Calculated properties

We ran vdW-DF3-opt1 on the Na(Zr) defect in 1T-ZrTe2 (space group P-3m1, no. 164) (substituted fraction x = 1/9) and found that its substitution energy is 2.65 eV.

We ran HSE06 on the Ba(Ca) defect in CaLaPd5P2 (space group P4/mmm, no. 123) (substituted fraction x = 1/4) and found that its substitution energy is 1.21 eV.